1. N$_{8}$NbY$_{3}$Zr$_{3}$ [R-3m, No. 166]: r²SCAN G-modulus 143 GPa, elastic modulus 347 GPa, transverse contraction ratio 0.21, calculated density 6.10 g/cc, bulk modulus −V(∂P/∂V) 201 GPa, universal elastic anisotropy index 0.03